Simulation summary

## NiAs-type AuSn
DFT (PBE) results
density of states within about 0.2 eV of the Fermi energy: 0.334 states/eV per atom
average Fermi velocity: 11.31 10⁵ m/s